Calculated properties

| Compound | Case | Method | Remark | Lasting energy change (of the relaxed slab and whatever left it, at rest, over the untouched slab and the free projectile) [eV] |
|---|---|---|---|---|
| fluorine-terminated silicon (100) in the 2×1 reconstruction (one F at each end of every dimer) | one impact of a neutral 25 eV Ar atom, incident along the normal, aimed at a point 0.1 Å from the highest Si atom, on a line that passes 0.59 Å from F 1.5 Å above the top and 0.10 Å from Si at the top, slab at 0 K | PBEsol on r2SCAN geometries | not checked against measurements; one trajectory, not a mean | 2.80 |
| fluorinated monoclinic HfO$_2$(-111) surface with 18.3 F atoms per nm² | one impact of a neutral 15 eV Ar atom, incident along the normal, aimed at a point 0.1 Å from the highest Hf atom, on a line that passes 0.54 Å from F 1.8 Å above the top and 0.10 Å from Hf at the top, slab at 0 K | RPBE on r2SCAN geometries | not checked against measurements; one trajectory, not a mean | 1.01 |